Computed values

formula, space group, functional, enthalpy of formation [eV atom⁻¹]
rhombohedral Fe₆MnRh, R-3m, r2SCAN, 0.0
triclinic AlGeTe₃, P-1, r²SCAN+D4, -0.2